First-principles data

thermal ALD of molybdenum on Mo(321) with MoO2Br2 as the precursor, followed by O2 and then H2, doses: 10 Pa for 2 s then 100 Pa for 10 s then 100 Pa for 10 s, with 5 s purges by a mean-field microkinetic model on r²SCAN+rVV10//rev-vdW-DF2 (worse than guessing on published processes) (remark: this model missed its lab check; every site acts as a step edge in the model; saturation is unsure, as dense layers rebuild the surface; no growth of Mo, with solid MoO2 favoured; that may be false, as this functional puts deposition too far uphill) => net Mo atom uptake per ALD cycle at 100 °C 0.00 atoms/nm², net Mo atom uptake per ALD cycle at 200 °C 0.00 atoms/nm², net Mo atom uptake per ALD cycle at 300 °C 0.00 atoms/nm², net Mo atom uptake per ALD cycle at 400 °C 0.00 atoms/nm²